Simulation summary

Ca2PdGa7 (P-4m2); r2SCAN; mean atoms-in-molecules (AIM) charge on Ca: 1.40 e; mean atoms-in-molecules (AIM) charge on Pd: -0.85 e; mean atoms-in-molecules (AIM) charge on Ga: -0.28 e
IrMnSe$_{4}$ (No. 10); r2SCAN+rVV10; mean atoms-in-molecules (AIM) charge on Mn: 1.12 e; mean atoms-in-molecules (AIM) charge on Ir: 0.27 e; mean atoms-in-molecules (AIM) charge on Se: -0.35 e
BiIn$_{2}$NiS$_{6}$ (No. 11); r2SCAN+rVV10; mean atoms-in-molecules (AIM) charge on Bi: 1.35 e; mean atoms-in-molecules (AIM) charge on Ni: 0.75 e; mean atoms-in-molecules (AIM) charge on In: 1.43 e; mean atoms-in-molecules (AIM) charge on S: -0.83 e
V2Ru2Ge (R-3m); r2SCAN; mean atoms-in-molecules (AIM) charge on V: 0.89 e; mean atoms-in-molecules (AIM) charge on Ru: -0.84 e; mean atoms-in-molecules (AIM) charge on Ge: -0.11 e
Co$_{2}$F$_{7}$Li$_{4}$O (No. 7); r2SCAN+U; mean atoms-in-molecules (AIM) charge on Li: 0.92 e; mean atoms-in-molecules (AIM) charge on Co: 1.64 e; mean atoms-in-molecules (AIM) charge on O: -1.12 e; mean atoms-in-molecules (AIM) charge on F: -0.83 e
Ag2Sc2US6 (C2/m); r2SCAN; mean atoms-in-molecules (AIM) charge on Ag: 0.45 e; mean atoms-in-molecules (AIM) charge on Sc: 1.88 e; mean atoms-in-molecules (AIM) charge on U: 2.09 e; mean atoms-in-molecules (AIM) charge on S: -1.12 e
NH$_{4}$Sb(PO$_{4}$)F·H$_{2}$O (No. 2); r2SCAN+rVV10; mean atoms-in-molecules (AIM) charge on N: -1.20 e; mean atoms-in-molecules (AIM) charge on H: 0.55 e; mean atoms-in-molecules (AIM) charge on Sb: 2.10 e; mean atoms-in-molecules (AIM) charge on P: 3.87 e; mean atoms-in-molecules (AIM) charge on O: -1.47 e; mean atoms-in-molecules (AIM) charge on F: -0.75 e
Mo$_{3}$Si$_{4}$Ti$_{2}$ (No. 62); r2SCAN; mean atoms-in-molecules (AIM) charge on Ti: 1.36 e; mean atoms-in-molecules (AIM) charge on Mo: 0.11 e; mean atoms-in-molecules (AIM) charge on Si: -0.77 e
Cl$_{6}$GePbSn (No. 102); r2SCAN+rVV10; mean atoms-in-molecules (AIM) charge on Pb: 1.35 e; mean atoms-in-molecules (AIM) charge on Sn: 1.37 e; mean atoms-in-molecules (AIM) charge on Ge: 1.21 e; mean atoms-in-molecules (AIM) charge on Cl: -0.66 e
Ge$_{2}$IrNd (No. 71); r2SCAN; mean atoms-in-molecules (AIM) charge on Nd: 1.59 e; mean atoms-in-molecules (AIM) charge on Ir: -1.28 e; mean atoms-in-molecules (AIM) charge on Ge: -0.15 e
InTi$_{4}$Zn$_{3}$ (No. 123); r2SCAN; mean atoms-in-molecules (AIM) charge on Ti: 0.97 e; mean atoms-in-molecules (AIM) charge on Zn: -0.98 e; mean atoms-in-molecules (AIM) charge on In: -0.94 e
Ba$_{2}$RhZn (No. 194); r2SCAN+rVV10; mean atoms-in-molecules (AIM) charge on Ba: 0.85 e; mean atoms-in-molecules (AIM) charge on Rh: -1.33 e; mean atoms-in-molecules (AIM) charge on Zn: -0.25 e
IrScYZn (No. 216); r2SCAN; mean atoms-in-molecules (AIM) charge on Y: 1.61 e; mean atoms-in-molecules (AIM) charge on Sc: 1.56 e; mean atoms-in-molecules (AIM) charge on Ir: -2.39 e; mean atoms-in-molecules (AIM) charge on Zn: -0.78 e
BaLaMnO$_{6}$Sn (No. 8); r2SCAN+U; mean atoms-in-molecules (AIM) charge on Ba: 1.56 e; mean atoms-in-molecules (AIM) charge on La: 2.16 e; mean atoms-in-molecules (AIM) charge on Mn: 1.84 e; mean atoms-in-molecules (AIM) charge on Sn: 2.52 e; mean atoms-in-molecules (AIM) charge on O: -1.35 e
Sr3Mg2Al9 (Immm); r2SCAN; mean atoms-in-molecules (AIM) charge on Sr: 1.27 e; mean atoms-in-molecules (AIM) charge on Mg: 1.43 e; mean atoms-in-molecules (AIM) charge on Al: -0.74 e
GeN$_{4}$SnZn$_{2}$ (No. 31); r2SCAN; mean atoms-in-molecules (AIM) charge on Zn: 1.12 e; mean atoms-in-molecules (AIM) charge on Sn: 2.04 e; mean atoms-in-molecules (AIM) charge on Ge: 2.06 e; mean atoms-in-molecules (AIM) charge on N: -1.59 e
AgMnO$_{3}$ (No. 204); r2SCAN+U; mean atoms-in-molecules (AIM) charge on Ag: 1.12 e; mean atoms-in-molecules (AIM) charge on Mn: 1.95 e; mean atoms-in-molecules (AIM) charge on O: -1.02 e
B$_{3}$Be$_{2}$KO$_{7}$ (No. 15); r2SCAN; mean atoms-in-molecules (AIM) charge on K: 0.88 e; mean atoms-in-molecules (AIM) charge on Be: 1.76 e; mean atoms-in-molecules (AIM) charge on B: 2.43 e; mean atoms-in-molecules (AIM) charge on O: -1.67 e
Am$_{2}$Cs$_{2}$KO$_{14}$Si$_{4}$ (No. 65); r2SCAN; mean atoms-in-molecules (AIM) charge on Cs: 0.90 e; mean atoms-in-molecules (AIM) charge on K: 0.85 e; mean atoms-in-molecules (AIM) charge on Am: 2.53 e; mean atoms-in-molecules (AIM) charge on Si: 3.33 e; mean atoms-in-molecules (AIM) charge on O: -1.50 e
Mg2Ag3Ga3 (Pmmm); r2SCAN; mean atoms-in-molecules (AIM) charge on Mg: 1.59 e; mean atoms-in-molecules (AIM) charge on Ag: -0.63 e; mean atoms-in-molecules (AIM) charge on Ga: -0.43 e
La2Pd6Sb3 (P-62m); r2SCAN; mean atoms-in-molecules (AIM) charge on La: 1.62 e; mean atoms-in-molecules (AIM) charge on Pd: -0.50 e; mean atoms-in-molecules (AIM) charge on Sb: -0.08 e
quadruple perovskite CaCu$_{3}$Mn$_{4}$O$_{12}$ (No. 204); r2SCAN+U; mean atoms-in-molecules (AIM) charge on Ca: 1.60 e; mean atoms-in-molecules (AIM) charge on Cu: 1.24 e; mean atoms-in-molecules (AIM) charge on Mn: 2.03 e; mean atoms-in-molecules (AIM) charge on O: -1.12 e
GePdSr$_{2}$ (No. 160); r2SCAN+rVV10; mean atoms-in-molecules (AIM) charge on Sr: 1.03 e; mean atoms-in-molecules (AIM) charge on Pd: -1.10 e; mean atoms-in-molecules (AIM) charge on Ge: -0.96 e
Sr2CaLaPt (P4/mmm); r2SCAN; mean atoms-in-molecules (AIM) charge on Sr: 1.16 e; mean atoms-in-molecules (AIM) charge on Ca: -0.47 e; mean atoms-in-molecules (AIM) charge on La: 0.55 e; mean atoms-in-molecules (AIM) charge on Pt: -2.39 e
La2Au4GeBi (P-3m1); r2SCAN; mean atoms-in-molecules (AIM) charge on La: 1.70 e; mean atoms-in-molecules (AIM) charge on Au: -0.81 e; mean atoms-in-molecules (AIM) charge on Ge: -0.14 e; mean atoms-in-molecules (AIM) charge on Bi: -0.01 e
CuMg$_{2}$Pd (No. 123); r2SCAN; mean atoms-in-molecules (AIM) charge on Mg: 1.57 e; mean atoms-in-molecules (AIM) charge on Pd: -1.87 e; mean atoms-in-molecules (AIM) charge on Cu: -1.27 e
PbMn3Br8 (R-3m); r2SCAN+U+rVV10; mean atoms-in-molecules (AIM) charge on Pb: 1.17 e; mean atoms-in-molecules (AIM) charge on Mn: 1.36 e; mean atoms-in-molecules (AIM) charge on Br: -0.65 e
Mg4MnN4 (P-1); r2SCAN; mean atoms-in-molecules (AIM) charge on Mg: 1.69 e; mean atoms-in-molecules (AIM) charge on Mn: 1.48 e; mean atoms-in-molecules (AIM) charge on N: -2.06 e
TeSe2 (P1); r2SCAN+rVV10; mean atoms-in-molecules (AIM) charge on Te: 0.21 e; mean atoms-in-molecules (AIM) charge on Se: -0.11 e
AuBaI$_{6}$ (No. 2); r2SCAN+rVV10; mean atoms-in-molecules (AIM) charge on Ba: 1.52 e; mean atoms-in-molecules (AIM) charge on Au: 0.14 e; mean atoms-in-molecules (AIM) charge on I: -0.28 e
Ca2NpO5 (C2/c); r2SCAN+U; mean atoms-in-molecules (AIM) charge on Ca: 1.61 e; mean atoms-in-molecules (AIM) charge on Np: 2.82 e; mean atoms-in-molecules (AIM) charge on O: -1.21 e
BGa$_{2}$Rh$_{2}$Sr (No. 123); r2SCAN; mean atoms-in-molecules (AIM) charge on Sr: 1.36 e; mean atoms-in-molecules (AIM) charge on Rh: -0.62 e; mean atoms-in-molecules (AIM) charge on Ga: 0.00 e; mean atoms-in-molecules (AIM) charge on B: -0.12 e